{"formula": "CsTiTaO5", "sg": "C2/m", "xc": "r2SCAN meta-GGA", "magnetic moment [Bohr magnetons per atom]": 0.00}
{"formula": "rhombohedral BiAl(BO3)2", "sg": "R-3", "xc": "r2SCAN meta-GGA", "G [GPa]": 81, "Young's modulus [GPa]": 210}
{"formula": "full-Heusler Ru2CrSi", "xc": "r2SCAN meta-GGA", "volume per atom [A^3/atom]": 12.7}
{"formula": "tetragonal BaBe2N2", "sg": "I4/mcm", "xc": "r2SCANh", "E_form [eV per atom]": -1.15}
{"formula": "tetragonal Cs2AgCuCl6", "sg": "I4/mmm", "xc": "HSE06 hybrid DFT", "computed Eg (direct) [eV]": 0.91, "calculated density [g/cm³]": 3.66, "energy above the convex hull of competing phases [meV per atom]": 33}
{"formula": "monoclinic KErBr4", "sg": "P2/c", "xc": "r2SCAN meta-GGA", "remark": "4f moments left out", "magnetic moment [Bohr magnetons per atom]": 0.00}
{"formula": "LaMnNi3Cu", "sg": "P63/mmc", "xc": "r2SCAN meta-GGA", "largest atomic magnetic moment [μ_B]": 3.57, "saturation magnetisation μ_0M_s [T]": 0.57, "abs(P(EF)) [%]": 34, "E(lowest non-FM order) − E(FM) [meV per magnetic atom]": 82}
{"formula": "trigonal La2Mn3O9", "sg": "P-3m1", "xc": "r2SCAN meta-GGA", "E_form [eV per atom]": -2.62}
{"formula": "trigonal Li2SiF6", "sg": "P312", "xc": "r2SCAN meta-GGA", "ion-clamped dielectric constant (r²SCAN)": 1.92}
{"formula": "KFe2AsS2", "sg": "Cmcm", "xc": "HSE06 hybrid DFT", "computed Eg (direct) [eV]": 1.52}
{"formula": "orthorhombic Na2CuSb", "sg": "Cmcm", "xc": "r2SCAN meta-GGA", "magnetic moment [Bohr magnetons per atom]": 0.00}
{"formula": "tetragonal GdPtSi", "sg": "I41md", "xc": "r2SCAN meta-GGA", "E_form [eV per atom]": -1.23}
{"formula": "NaCl-type LaBi", "xc": "derived from the RPA on formation and cohesion (on PBEsol's orbitals)", "RPA formation energy of the compound per Bi atom [eV]": -2.34}
{"formula": "cubic Ca3PCl3", "xc": "DD-RSH-CAM", "computed difference between the lowest direct and fundamental band gaps (E_dir − Eg) in DD-RSH-CAM [eV]": 0.00}
{"formula": "tetragonal EuSnP", "sg": "P4/nmm", "xc": "r2SCAN meta-GGA", "computed band-gap energy [eV]": 0.00}
{"formula": "cubic K3BF6", "sg": "Fm-3m", "xc": "r2SCAN0", "computed Eg (direct) [eV]": 10.18, "calculated density [g/cm³]": 2.98, "energy above the convex hull of competing phases [meV per atom]": 325}
{"formula": "hexagonal BaCuAs", "sg": "P63/mmc", "xc": "r2SCAN meta-GGA", "volume per atom [A^3/atom]": 25.1}
{"formula": "MgSO4", "sg": "I41/amd", "xc": "the Bethe-Salpeter equation (on r2SCAN's bands)", "Eb^BSE (lowest singlet exciton) [eV]": 1.056}
{"formula": "Mg2PdO4", "sg": "Imma", "xc": "r2SCAN meta-GGA", "computed band-gap energy [eV]": 1.06}
{"formula": "Ta2Co2NiSi", "sg": "C2/m", "xc": "r2SCAN meta-GGA", "calculated density [g/cm³]": 12.44, "energy above the convex hull of competing phases [meV per atom]": 32, "cohesive energy Ec [eV per atom]": 6.21, "electronic DOS g(EF) [per eV per atom]": 0.77}
{"formula": "triclinic BaPbSiO3(SeO3)", "sg": "P1", "xc": "r2SCAN meta-GGA", "calculated density [g/cm³]": 5.48, "cohesive energy Ec [eV per atom]": 5.10}
{"formula": "trigonal NaLiMnSe2", "sg": "P3m1", "xc": "r2SCAN+rVV10", "calculated density [g/cm³]": 3.78, "energy above the convex hull of competing phases [meV per atom]": -14, "cohesive energy Ec [eV per atom]": 3.54}
{"formula": "triclinic Rb2AgAsS4", "sg": "P-1", "xc": "r2SCAN+rVV10", "volume per atom [A^3/atom]": 27.4}
{"formula": "triclinic Cs2KP7", "sg": "P1", "xc": "r2SCAN meta-GGA", "volume per atom [A^3/atom]": 33.7}